Simulation summary

| Formula | Space group | System | Theory | Result |
|---|---|---|---|---|
| tetragonal SrAgIn₂Sn | I4mm, tetragonal | - | PBEsol | resistivity times mean free path, ρλ (in the basal plane) 20.00 10⁻¹⁶ Ω m²; resistivity times mean free path, ρλ (along c) 94.36 10⁻¹⁶ Ω m²; Poisson's ratio (Hill average) 0.320; longitudinal speed of sound in a polycrystal 3.392 km/s; transverse speed of sound in a polycrystal 1.746 km/s; elastic Debye temperature 195.8 K |
| hexagonal Ni₃GaSi₂ | P6/mmm, hexagonal | - | PBEsol | resistivity times mean free path, ρλ (in the basal plane) 21.28 10⁻¹⁶ Ω m²; resistivity times mean free path, ρλ (along c) 7.965 10⁻¹⁶ Ω m²; Poisson's ratio (Hill average) 0.285; longitudinal speed of sound in a polycrystal 6.699 km/s; transverse speed of sound in a polycrystal 3.671 km/s; elastic Debye temperature 520.1 K |
| hexagonal HfGe | P6₃/mmc, hexagonal | initial structure: NiAs type | r2SCAN | resistivity times mean free path, ρλ (in the basal plane) 24.73 10⁻¹⁶ Ω m²; resistivity times mean free path, ρλ (along c) 22.20 10⁻¹⁶ Ω m²; energy relative to the Fm-3m structure 104.7 meV/atom |
| tetragonal V₂In | I4/mmm, tetragonal | uniaxial strain ∥ [001]: +3% | PBEsol | resistivity times mean free path, ρλ (in the basal plane) 8.950 10⁻¹⁶ Ω m²; resistivity times mean free path, ρλ (along c) 51.13 10⁻¹⁶ Ω m²; energy relative to the unstrained cell 6.925 meV/atom; uniaxial stress, positive in tension 4.616 GPa |